Calculated properties

Compound	Space group	System	Functional	Result	expt.
orthorhombic SnPb3Se2Te2	Fmm2	-	rMS-RPBEl	ΔH_f -0.4 eV/atom	-
Mg3HgS2Te2	P3m1	-	r2SCAN meta-GGA	hole conductivity effective mass (directional harmonic mean) 0.298 m0	-
VZrCN	P4/nmm	on the lattice of VTiCN	AM05	calculated band gap 0.0 eV	-
hexagonal Y-Pd-Cd compound YPd2Cd	P63/mmc	at 9 GPa	LDA+SOC	electronic density of states near the Fermi level (within about 0.2 eV) 0.477 states/eV per atom	-
orthorhombic Ga3AlBP5	Imm2	-	r2SCAN meta-GGA	polycrystalline longitudinal elastic wave velocity v_l 7.112 km/s; speed of sound (shear waves, polycrystal) 4.183 km/s; θ_D from the mean sound velocity 522.3 K	-
tetragonal Sc-Hg-Ga compound Sc3HgGa2	P4/mmm	-	HSE06 hybrid DFT	electronic density of states near the Fermi level (within about 0.2 eV) 0.386 states/eV per atom; arithmetic mean of the Voigt and Reuss shear moduli 41.94 GPa; Hill Young's modulus E_H 107.9 GPa; C11 116.8 GPa; C12 60.34 GPa; C13 74.80 GPa	-
Ba5PbSr2Ta4O18	P-6	-	r2SCAN meta-GGA	conduction-band effective mass 2.34 m0	-
cubic strontium magnesium oxide (Sr3MgO)	Pm-3m	-	DFT (PBEsol)	electronic density of states near the Fermi level (within about 0.2 eV) 0.780 states/eV per atom; isotropically averaged Drude plasma energy 2.891 eV; direction-averaged ρλ 23.66 10⁻¹⁶ Ω m²	-
trigonal ordered Sc0.5Ga0.25Al0.25N	P3m1	-	v2-sregTM	calculated band gap 2.8 eV	-
monoclinic niobium zinc iodide (NbZnI4)	C2/m	with the lattice vectors of NbCdI4	r²SCAN+D3(BJ)	electronic density of states near the Fermi level (within about 0.2 eV) 0.753 states/eV per atom	-
MnFe2Si	Fm-3m	-	vdW-DF-cx	net spin moment 0.7 μB per atom	saturation moment per atom = 0.6 μB (L2_1, 5 K, bulk, prepared at 900 C)
rhombohedral palladium platinum hydride (PdPtH6)	R-3	-	r2SCAN meta-GGA	lowest zone-center optical phonon frequency (negative if imaginary) 128.4 cm^-1	-
orthorhombic Co-Pd-Ag-In compound CoPdAgIn	Pmmm	+3% [001]/[010] shear strain	PBEsol+DMFT	long-time d-shell moment in the paramagnet (maximum over sites) 1.637 μB; max. instantaneous d moment 1.856 μB; quasiparticle mass renormalisation 7.393	-
La3Zn2Ge	Cmmm	-	BEEF-vdW	ΔH_f -0.5 eV/atom	-
monoclinic ordered Cu5Sn0.5Ge0.5	C2/m	at 1.5 GPa	BLYP	electronic density of states near the Fermi level (within about 0.4 eV) 0.279 states/eV per atom	-
monoclinic LuHOSe	P21/m	-	HISS	calculated band gap 3.5 eV	-